Calculated properties

At the DFT-r2SCAN level, Cd2ScSbO6 in R3 shows a C15 of -4.0 GPa.